DFT results

We ran PBE on the (112̄0) GaAlN₂ surface (P3m1) (film 9.4 angstroms in thickness) and found that its electron affinity χ is 3.41 eV.
We ran PBE on the (100) InBi surface (P4/nmm) (film 12.4 angstroms in thickness) and found that its vacuum work function is 3.98 eV.
We ran rSCAN on NbMoSe4 (P-6m2) and found that its electronic density of states near the Fermi level (within about 0.4 eV) is 0.391 states/eV per atom.
We ran PBE on the (100) surface of Ca4AsSbO (I4mm) (4.6 Å film) and found that its electron affinity χ is 1.55 eV.
We ran PBE on the (110) FeNi₃ZnAl₃ surface (P4mm) (film 6.2 angstroms in thickness) and found that its electronic density of states near the Fermi level (within about 0.2 eV) is 0.622 states/eV per atom, its spin polarization near E_F is -26.10 % and its largest atomic spin magnetic moment is 1.963 μ_B.
We ran LDA on a two-dimensional (2D) nanosheet of 3R-MoS₂ (R3m) (1L) and found that its electron affinity χ is 4.52 eV. When MoS2 (P63/mmc) is measured, the electron affinity is 4 eV.
We ran mBJ on the V_O⁰ defect (next to 3 Hf and 1 Zr) in Hf₂ZrTiO₈ (Pm) (24 atoms/cell) and found that its calculated largest spacing between adjacent energy levels near the Fermi level is 2.514 eV and its calculated E_LUMO − E_HOMO is 1.121 eV.
When the (100) SnSb surface (Pmna) (film 12.0 angstroms in thickness) is calculated with PBEsol, the mean nearest-neighbour (NN) spacing is 2.976 Å, the film thickness (nucleus to nucleus) is 9.073 Å and the minimum distance between any two atoms is 2.943 Å.
We ran r²SCAN on the (010) FeB-type LaSi surface (film 8.0 angstroms in thickness) (remark: doubtful: it includes the strain energy of another functional's geometry) and found that its specific surface energy is 0.87 J/m².
We ran LDA on a (110) film of FeAl (about 8 Å thick, with Ti for the outermost Al) and found that its total magnetic moment per atom is 0.30 μB per atom.
When the (0001) surface of ilmenite CdSnO3 (R-3) (10.0 Å film) is calculated with PBEsol, the ionisation energy is 6.44 eV.
When a two-dimensional (2D) nanosheet of In₂Ga₂S₃Te (Cm) (1L) is calculated with HSE06@PBE, the electron affinity χ is 3.96 eV.
When the (010) Au₂O₃ surface (Fdd2) (film 6.4 angstroms in thickness) is calculated with PBEsol, the ionisation energy is 6.55 eV.
We ran SevenNet-0 (machine-learned potential) on the (101̄0) RhCo₂ surface (P3̄m1) (film 9.0 angstroms in thickness) and found that its specific surface energy is 2.14 J/m².
When the As_Ga⁰ defect in In₂GaAs₃ (Cm) (30-atom simulation cell, -1% equibiaxial strain parallel to (001)) is calculated with PBE0, the calculated largest spacing between adjacent energy levels near the Fermi level is 1.771 eV and the calculated E_LUMO − E_HOMO is 1.771 eV.
We ran r²SCAN on a two-dimensional (2D) nanosheet of MoSTe (P6₃mc) (2-layer) (remark: doubtful) and found that its vacuum work function is 3.31 eV.